Computed values

Task: estimate the DFT (r2SCAN) result for SrLiN (P4_2/mmc).
Answer: mean atomic volume 18.2 Å^3/atom

Task: estimate the DFT (r2SCAN) result for WBiK5O4 (R-3m).
Answer: optical dielectric constant 4.66, lowest optical phonon frequency -57 1/cm and highest zone-centre vibrational frequency including the LO shift 964 1/cm